Formula & Symmetry & System & Method & Remark & Electron affinity [eV] & lab value \\
\hline
tetragonal cadmium(II) selenide (CdSe) & P42/mnm & (001)-oriented surface, 8.6 Å thick & N12 & - & 3.97 & CdSe (wurtzite, P63mc): electron affinity 4.95 eV (300 K) \\
rhombohedral aluminum trichloride (AlCl3) & R-3 & nanosheet, 4-layer & r²SCAN+D3(BJ) & - & 2.14 & - \\
monoclinic ZrSn2F8 & C2/m & nanosheet, 2-layer & SCAN+rVV10 & - & 2.22 & - \\
RbHS & P21/m & (010) surface, 20.2 Å film & r²SCAN+D3(BJ) & - & 1.26 & - \\
monoclinic Al3PAs2 & C2 & (100)-oriented surface, 11.9 Å thick & HSE06 & - & 4.21 & - \\
monoclinic VTiO4 & P21/m & (010)-oriented surface, 9.2 Å thick & HISS & - & 4.08 & - \\
monoclinic ThBa2Li2S5 & C2/m & (010)-oriented surface, 8.4 Å thick & r²SCAN & - & 2.46 & - \\
monoclinic Mo2Se3Te & Pm & nanosheet, thickness 1 layer & HSE06+D3(BJ) & doubtful & 5.19 & - \\